Simulation summary

reaction AlH2(Cp)* → AlH(Cp)* + H* on Al-terminated NiAl(100) / RPBE//rev-vdW-DF2 / transition-state energy relative to the gas-phase reactant: -1.42 eV
reaction Cu(P(CH3)3)(Cp)* → Cu(cyclo[CCHCHCHCH])(P(CH3)3)* + H* on Al-terminated θ-CuAl2(001) precovered with 2.7 CH3CH(CH2)CH3 per nm², in-plane cell area 1.83 nm² / r2SCAN+rVV10//rev-vdW-DF2 (remark: the same calculation in rev-vdW-DF2 missed its lab check on clean surfaces' barriers; the barrier may be far too high, as the path may not begin at the reactant's lowest pose; the surface itself rearranges; the search may have missed a lower arrangement of the layer) / transition-state energy relative to the gas-phase reactant: -1.24 eV / change in apparent activation energy relative to the clean surface, both measured from the gas phase: -0.45 eV
the reaction Ru(Me-amd)2(CO)2* → Ru(Me-amd)(CO)2* + Me-amd* on Ru(10-15) precovered with 5.9 NH per nm², 1.69 nm² cell, Me-amd: N,N'-dimethylacetamidinate / RPBE//rev-vdW-DF2 (remark: the layer rearranges into a higher form than its reference, and a lower one may exist; the search may have missed a lower arrangement of the layer) / transition-state energy relative to the gas-phase reactant: 1.39 eV / change in apparent activation energy relative to the clean surface, both measured from the gas phase: 3.23 eV
SiI$_3$OC(CH$_3$)(CHC(CH$_3$)(O))(a) → acac(a) + SiI$_3$(a) on CoSi$_2$ (110) with Co/Si termination, acac: acetylacetonate / RPBE//rev-vdW-DF2 (remark: a lower path, on which other bonds change too, may exist) / transition-state energy relative to the gas-phase reactant: 0.79 eV
elementary step MoO$_2$Br$_2$* → MoOBr$_2$* + O* on the Si termination of Mo$_3$Si(110) at 14.8 nm⁻² H precoverage, in-plane cell area 1.35 nm² / r2SCAN+rVV10//rev-vdW-DF2 (remark: the same calculation in rev-vdW-DF2 missed its lab check on clean surfaces' barriers; the barrier may be too high, as the path starts above the reactants' lowest state; the layer rearranges into a higher form than its reference, and a lower one may exist) / transition-state energy relative to the gas-phase reactant: -2.30 eV / change in apparent activation energy relative to the clean surface, both measured from the gas phase: 0.50 eV
the reaction HI* → H* + I* on Rh(111) precovered with 3.0 CH2CHCH2 per nm², 1.01 nm² cell / RPBE//rev-vdW-DF2 (remark: any barrier to entering the layer is left out; the saddle is mainly another motion than the bond's breaking; the top lies below the separated reactants or products) / transition-state energy relative to the gas-phase reactant: 0.23 eV
reaction TiCpCl3* → TiCl3* + (Cp)* on Al-terminated Al3Ti(110) precovered with 5.0 C2H5 per nm², in-plane cell area 1.4 nm² / RPBE//rev-vdW-DF2 (remark: the program warned about an electronic state; the layer rearranges into a higher form than its reference, and a lower one may exist; a lower path, on which other bonds change too, may exist) / transition-state energy relative to the gas-phase reactant: 5.14 eV
the reaction NH3* → NH2* + H* on Mo(321) precovered with 7.2 Br per nm², 1.11 nm² cell / optB88-vdW//rev-vdW-DF2 (remark: the same calculation in rev-vdW-DF2 missed its lab check on clean surfaces' barriers; any barrier to entering the layer is left out) / transition-state energy relative to the gas-phase reactant: -0.13 eV
reaction Ir(MeCp)(chd)* → Ir(cyclo[C(CH2)CHCHCHCH])(chd)* + H* on Ir(211) precovered with 1.6 (MeCp) per nm², 1.82 nm² cell, chd: 1,3-cyclohexadiene / RPBE//rev-vdW-DF2 / transition-state energy relative to the gas-phase reactant: 1.12 eV / change in apparent activation energy relative to the clean surface, both measured from the gas phase: 1.57 eV
the reaction Si3H8* → SiH3SiHSiH3* + H* on Ni-terminated δ-Ni2Si(100) (axes b < a < c) precovered with 2.9 CH2CHCH2 per nm², 1.05 nm² cell / optB88-vdW//rev-vdW-DF2 (remark: the same calculation in rev-vdW-DF2 missed its lab check on clean surfaces' barriers; the layer rearranges into a higher form than its reference, and a lower one may exist) / transition-state energy relative to the gas-phase reactant: -1.64 eV / change in apparent activation energy relative to the clean surface, both measured from the gas phase: 1.09 eV
the reaction Ti(N(CH3)2)2Cl2* → Ti(N(CH3)2)Cl2* + N(CH3)2* on Al-terminated γ-TiAl(110) precovered with 5.8 C2H5 per nm², 1.37 nm² cell / RPBE//rev-vdW-DF2 (remark: the surface itself rearranges; may include the slab's own magnetism; the layer rearranges into a higher form than its reference, and a lower one may exist; may include a further rebuilding of the surface; only an estimate, as no saddle converged) / transition-state energy relative to the gas-phase reactant: 4.82 eV
elementary step AlH(CH$_3$)$_2$* → Al(CH$_3$)$_2$* + H* on the Cp-precovered (3.1 per nm²) Al-terminated RuAl(100) surface, in-plane cell area 1.61 nm² / r2SCAN+rVV10//rev-vdW-DF2 (remark: the same calculation in rev-vdW-DF2 missed its lab check on clean surfaces' barriers; any barrier to entering the layer is left out) / transition-state energy relative to the gas-phase reactant: -0.28 eV
the reaction RhCl(CO)2* → Rh(CO)2* + Cl* on Si-terminated MnP-type RhSi(011) (axes b < a < c) precovered with 7.6 I per nm², 1.58 nm² cell / r2SCAN+rVV10//rev-vdW-DF2 (remark: the same calculation in rev-vdW-DF2 missed its lab check on clean surfaces' barriers; any barrier to entering the layer is left out; the saddle is mainly another motion than the bond's breaking) / transition-state energy relative to the gas-phase reactant: -0.18 eV
reaction Pt(CH2CHCH2)2* → Pt(CH2CHCH2)(CH2CHCH)* + H* on Si-terminated PtSi(011) (axes b < a < c) precovered with 3.8 CH2CHCH2 per nm², in-plane cell area 1.58 nm² / rev-vdW-DF2 (remark: this method missed its lab check on clean surfaces' barriers; the layer rearranges into a higher form than its reference, and a lower one may exist; any barrier to entering the layer is left out) / transition-state energy relative to the gas-phase reactant: -0.64 eV
cleavage of MoBr$_4$* into MoBr$_3$* + Br* on a tetragonal MoSi$_2$(112) slab terminated by Si and pre-covered by 4.0 N(CH$_3$)$_2$ per nm², in-plane cell area 1.24 nm² / RPBE//rev-vdW-DF2 (remark: the surface itself rearranges; the layer rearranges into a higher form than its reference, and a lower one may exist; the path may rise further; only an estimate, as no saddle converged) / transition-state energy relative to the gas-phase reactant: 4.10 eV
reaction Ni(CH2CHCH2)(Cp)* → Ni(CH2CHCH2)* + (Cp)* on Ni/Si-terminated NiSi(111) precovered with 2.6 N(CH3)2 per nm², in-plane cell area 1.16 nm² / optB88-vdW//rev-vdW-DF2 (remark: the same calculation in rev-vdW-DF2 missed its lab check on clean surfaces' barriers; the barrier may be too high, as the path starts above the reactants' lowest state; the layer rearranges into a higher form than its reference, and a lower one may exist; any barrier to entering the layer is left out) / transition-state energy relative to the gas-phase reactant: -0.66 eV
Al–acac bond scission in Al(acac)(CH$_3$)$_2$* yielding Al(CH$_3$)$_2$* + acac* on Ni(111), acac: acetylacetonate / r2SCAN+rVV10//rev-vdW-DF2 (remark: the same calculation in rev-vdW-DF2 missed its lab check; DFT didn't follow the whole path; the top lies below the separated reactants or products) / transition-state energy relative to the gas-phase reactant: -1.13 eV
the reaction AlH(CH3)2* → Al(CH3)2* + H* on Al/Sc-terminated Al3Sc(111) precovered with 5.2 I per nm², 1.16 nm² cell / rev-vdW-DF2 (remark: this method missed its lab check on clean surfaces' barriers; any barrier to entering the layer is left out) / transition-state energy relative to the gas-phase reactant: -1.08 eV